DFT results

| compound | case | method | remark | result |
|---|---|---|---|---|
| SiO2(101) surface (α-cristobalite) bearing 4.9 OH/nm² as single silanols | reaction O-SbCl2* + Se(SiMe3)2 → O-SbCl(Se(SiMe3))* + SiMe3Cl (ligand swap with a co-reactant; following O-H* + SbCl3 → O-SbCl2* + HCl; the grafted Sb is bonded to one O of the surface), 1.63 nm² surface cell | HSE06-D3(BJ)//r2SCAN+rVV10 | not checked against measurements | adsorption energy before reaction (negative if bound) -1.21 eV; reaction energy (from the separated reactants to the separated products) -0.75 eV; reaction energy (from the separated reactants to the adsorbed products, before desorption) -1.02 eV; desorption energy of the gaseous product 0.26 eV |
| Ge(100)-(2×1), with one F on each dimer atom | etch step (*Ge)2(*GeF)GeF + H2O(g) → (*Ge)2GeF(OH) + *GeHF (H2O breaking the Ge-Ge dimer bond), 1.28 nm² cell | HSE06-D3(BJ)//r2SCAN+rVV10 with a ωB97M-V cluster correction | not checked against measurements | adsorption energy before reaction (negative if bound) -0.69 eV; reaction energy (from the separated reactants to the product) -0.78 eV |
| Si(111), with one F on each top Si atom | etch step (*Si)3Si• + PF5(g) → (*Si)3SiF + PF4(g) (the dangling bond taking F from PF5), 1.15 nm² cell | RPBE//r2SCAN+rVV10 | not checked against measurements; a structure isn't fully relaxed | adsorption energy before reaction (negative if bound) 0.22 eV; reaction energy (from the separated reactants to the separated products) -0.35 eV; reaction energy (from the separated reactants to the adsorbed products, before desorption) -0.22 eV |
| β-Si3N4(0001) with 6.0 NH2 and 6.0 NH per nm² | reaction N-H* + B(OMe)3 → N-B(OMe)2* + MeOH (first ligand exchange), 1.50 nm² cell | RPBE//r2SCAN+rVV10 | not checked against measurements | adsorption energy before reaction (negative if bound) 0.27 eV; reaction energy (from the separated reactants to the separated products) 0.48 eV; reaction energy (from the separated reactants to the adsorbed products, before desorption) 0.75 eV; desorption energy of the gaseous product -0.26 eV |